DFT results

With r²SCAN, we obtain for La2O2Te (space group I4/mmm) an elastic stiffness c33 of 106.1 GPa, an elastic stiffness c44 of 21.13 GPa, a Poisson's ratio (Hill) of 0.290, a longitudinal acoustic velocity (polycrystalline average) of 4.301 km s⁻¹, a speed of sound (shear waves, polycrystal) of 2.339 km s⁻¹ and an elastic Debye temperature θD of 275.6 K.